compound & space group & system & functional & density of states within about 0.4 eV of the Fermi energy [states/eV per atom] \\
\hline
Sb$_{4}$CuNiC$_{2}$S$_{4}$ & No. 8 & - & optPBE-vdW & 0.445 \\
La6RhSb2 & P31m & neutral Rh interstitial, 27-atom cell & HSE & 0.838 \\